DFT results

SnGeSeS [Pc] was studied in rev-vdW-DF2, where its average volume per atom equals 24.2 Å³/atom.

Within PET-OMat-S (machine-learned potential), a neutral Hf vacancy (site 3 of 3) in MgHf3Pd4 [P4/mmm] (32-atom cell, from the pure elements) is found to have an E_f of 1.28 eV.

A neutral Te vacancy (site 3 of 7) in W4STe7 [P3m1] (36-atom cell, from the pure elements) was studied in rVV10, where its E_f equals 2.35 eV.

Within r²SCAN+rVV10, neutral antisite Mg on the In sublattice in Ca3Mg3In2 [P-62m] (calculated in a cell of 24 atoms) is found to have an electronic density of states near the Fermi level (within about 0.4 eV) of 0.603 states/eV per atom.

Within rVV10, a freestanding sheet of FeTa2S6 [C2/m] (1 ML) is found to have a net magnetic moment μ of 0.23 Bohr magnetons per atom.

K2NiO2(110) surface [I4/mmm] (8.3 Å thick) was studied in HISS, where its net magnetic moment μ equals 0.40 Bohr magnetons per atom.

The (100) surface of TiNb3C2N2 [I4/mmm] (8.8 Å film) was studied in optB88-vdW, where its calculated VBM–CBM gap equals 0.00 eV.

Mg3Al2Cd16Te21 [Cm] (near configuration) was studied in r2SCAN meta-GGA (remark: doubtful: the cell, or its vacuum, may be too small for this result), where its defect pairing energy (negative when pairing is favourable) equals -0.169 eV.

Within r2SCAN meta-GGA, substitutional Sn on the As site in In2Al2P3As [Cm] (on 1 of 4 sublattice sites) is found to have a lattice constant a of 13.66 angstrom, a unit-cell parameter b of 4.013 angstrom, a lattice constant c of 7.089 angstrom, an average distance from the impurity site to the 4 nearest atoms of 2.678 angstrom and a ΔV_atom/V_atom of 1.358 %.

VGaO2(11-20) surface [R-3m] (8.3 Å thick) was studied in r2SCAN meta-GGA, where its average distance from each atom to its closest neighbor equals 1.954 angstrom, its vertical distance between the film's topmost and bottommost nuclei equals 7.056 angstrom and its smallest interatomic separation equals 1.858 angstrom.

Within r2SCAN meta-GGA, MgYPd4Sn2 [C2/m] is found to have an electronic density of states near the Fermi level (within about 0.4 eV) of 0.413 states/eV per atom.

Substitutional I on the Br site in Ag3Br2Cl2 [P-1] (on 1 of 10 sublattice sites) was studied in HSE06 hybrid DFT, where its electronic density of states near the Fermi level (within about 0.4 eV) equals 0.252 states/eV per atom.

mercury sulfide(001) surface [Pmmn] (12.4 Å thick) was studied in HSE06 hybrid DFT, where its conduction band minimum below the vacuum level equals 5.44 eV.

Within DFT-LDA, Sr4CrMoO8 [Cmmm] (remark: doubtful: it includes the strain energy of another functional's geometry) is found to have an alloy formation enthalpy from the I4/mmm parent compounds Sr2MoO4 and Sr2CrO4 of -25.97 meV per atom.

Within DFT-LDA, Ti3Zn2N(001) surface [P4_132] (10.1 Å thick) (remark: doubtful: it includes the strain energy of another functional's geometry) is found to have an E_surf of 2.51 J m⁻².

Within HSE06 hybrid DFT, NbW3Co2Ni2Ge4 [Pm] is found to have a calculated VBM–CBM gap of 0.00 eV.